First-principles data

| crystal | symmetry | case | functional | remark | result |
|---|---|---|---|---|---|
| M'-type dysprosium tantalate | - | -2% uniaxial strain along [010] | DFT (PBEsol) | not the ground state | longest distance from Ta to its first shell of neighbours 2.187 Å; mean transverse strain 0.492 % |
| Nb1 S5 Ta1 | Imma | at 1.5 GPa | DFT (PBE) | - | longest distance from Ta to its first shell of neighbours 2.639 Å; change in volume -1.951 % |
| ordered Ta₀.₅Nb₀.₅P | Cm | +0.8% biaxial strain in the (010) plane | DFT (PBEsol) | - | longest distance from Ta to its first shell of neighbours 2.532 Å; strain normal to the (010) plane -0.667 % |
| As1 Nb1 P1 Ta1 | Cm | -0.75% uniaxial strain along [010] | DFT (PBEsol) | - | longest distance from Ta to its first shell of neighbours 2.617 Å; mean transverse strain 0.243 % |
| Mo1 N2 Ta1 | C2/m | -1.6% uniaxial strain along [010] | DFT (PBE) | - | longest distance from Ta to its first shell of neighbours 2.246 Å; mean transverse strain 0.422 % |
| Co2 Rh2 Ru2 Ta1 Ti1 | Pmmm | +1.2% biaxial strain in the (001) plane | DFT (PBEsol) | - | longest distance from Ta to its first shell of neighbours 2.683 Å; strain normal to the (001) plane -1.198 % |
| ordered Ta₀.₄Nb₀.₆C | Immm | -0.75% uniaxial strain along [100] | r2SCAN meta-GGA | - | longest distance from Ta to its first shell of neighbours 2.242 Å; mean transverse strain 0.173 % |
| ordered Ta₀.₄Nb₀.₆As | C2/m | at 3 GPa | r2SCAN meta-GGA | - | longest distance from Ta to its first shell of neighbours 2.959 Å; change in volume -2.384 % |
| ordered Ta₀.₂₅Nb₀.₇₅N | Pmm2 | +3% biaxial strain in the (001) plane | DFT (PBEsol) | - | longest distance from Ta to its first shell of neighbours 2.259 Å; strain normal to the (001) plane -1.627 % |
| Nb1 O5 Ta1 | C2/m | -1.2% uniaxial strain along [010] | r2SCAN meta-GGA | - | longest distance from Ta to its first shell of neighbours 2.160 Å; mean transverse strain 0.206 % |
| tantalum diarsenide | C2/m | -0.8% biaxial strain in the (010) plane | DFT (PBEsol) | - | longest distance from Ta to its first shell of neighbours 3.391 Å; strain normal to the (010) plane 0.521 % |
| Si4 Ta1 Ti1 | Amm2 | -0.5% uniaxial strain along [010] | DFT (PBEsol) | - | longest distance from Ta to its first shell of neighbours 2.918 Å; mean transverse strain 0.166 % |
| Nb1 Si6 Ta2 | C222 | -3% biaxial strain in the (001) plane | r2SCAN meta-GGA | - | longest distance from Ta to its first shell of neighbours 2.737 Å; strain normal to the (001) plane 1.219 % |
| Pb2BiTaO6 | Amm2 | +0.8% biaxial strain in the (001) plane | DFT (PBE) | - | longest distance from Ta to its first shell of neighbours 1.936 Å; strain normal to the (001) plane -1.625 % |
| Al2TaNbO8 | Cm | +1.2% biaxial strain in the (001) plane | DFT (PBEsol) | - | longest distance from Ta to its first shell of neighbours 2.245 Å; strain normal to the (001) plane -0.667 % |
| Hf1 Ta3 | Cmmm | +1.5% uniaxial strain along [001] | DFT (PBEsol) | - | longest distance from Ta to its first shell of neighbours 3.444 Å; mean transverse strain -0.487 % |